Calculated properties

1. YAg₂GaAl(100) surface (P4/nmm, No. 129), 4.1 Å thin film: DFT (PBEsol) density of states within about 0.2 eV of the Fermi level 0.776 states/eV per atom
2. Mg₆Si₂N(111) surface (Fm-3m, No. 225), 19.5 Å thin film: DFT (r2SCAN) density of states within about 0.2 eV of the Fermi level 0.302 states/eV per atom
3. LaNiAs₂(100) surface (P4/nmm, No. 129), 9.9 Å thin film: DFT (r2SCAN) density of states within about 0.2 eV of the Fermi level 0.745 states/eV per atom
4. Au₂In₆Sn(10-10) surface (P-3m1, No. 164), 8.0 Å thin film: hybrid DFT (HSE06) (remark: doubtful) density of states within about 0.2 eV of the Fermi level 0.316 states/eV per atom
5. Ni₃CuAl₂(110) surface (P4/mmm, No. 123), 8.2 Å thin film: DFT (PBEsol) density of states within about 0.2 eV of the Fermi level 0.510 states/eV per atom
6. Mg₂Sc₆O(111) surface (Fm-3m, No. 225), 10.4 Å thin film: hybrid DFT (HSE06) density of states within about 0.2 eV of the Fermi level 0.647 states/eV per atom
7. Ti₂Pt₃ (Cmcm, No. 63): HSE12 density of states within about 0.2 eV of the Fermi level 0.375 states/eV per atom
8. NdP₅(001) surface (P2₁/m, No. 11), 5.2 Å thin film: PBEsol+SOC (remark: doubtful: the result may owe much to the strain of another method's geometry) density of states within about 0.2 eV of the Fermi level 0.585 states/eV per atom
9. Zr₂TaSi₂(100) surface (P4/mbm, No. 127), 17.1 Å thin film: hybrid DFT (HSE06) density of states within about 0.2 eV of the Fermi level 0.486 states/eV per atom
10. BaZn2InSn (P4/nmm): r2SCAN+SOC density of states within about 0.2 eV of the Fermi level 0.322 states/eV per atom
11. ScPt2Si (Cmcm): r2SCAN-L density of states within about 0.2 eV of the Fermi level 0.289 states/eV per atom
12. PuB₁₂(001) surface (Fm-3m, No. 225), 11.1 Å thin film: hybrid DFT (HSE06) density of states within about 0.2 eV of the Fermi level 0.130 states/eV per atom, spin polarisation near the Fermi level -16.33 %, largest spin moment on one atom 4.467 μB
13. TiRh, (001) slab, thickness ≈ 8 Å, Ir substituted for the outermost Rh: vdW-DF3-opt1 density of states within about 0.2 eV of the Fermi level 0.806 states/eV per atom
14. Au₃Ag₂Zn₂ (C2/m, No. 12): optB88-vdW density of states within about 0.2 eV of the Fermi level 0.253 states/eV per atom
15. TiMnS₄ (P2/m, No. 10): rVV10 density of states within about 0.2 eV of the Fermi level 0.198 states/eV per atom, spin polarisation near the Fermi level -35.50 %, shear modulus (Hill average) 16.72 GPa, Young's modulus (Hill average) 43.63 GPa, largest spin moment on one atom 2.718 μB, Poisson's ratio (Hill average) 0.304
16. ScAgSn(11-20) surface (P-6m2, No. 187), 11.7 Å thin film: DFT (PBEsol) density of states within about 0.2 eV of the Fermi level 0.792 states/eV per atom